[DFT-r2SCAN] Ti substituting for Mo at the (211) twin boundary in C11b MoSi2, most stable site, solute coverage of 1 atom per 0.85 nm²: closest Ti-Si separation at the solute atom = 2.45 Å, closest Ti-Mo separation at the solute atom = 3.29 Å, Bader charge of the Ti solute = 1.21 e, Voronoi atomic volume of segregated Ti = 14.2 Å3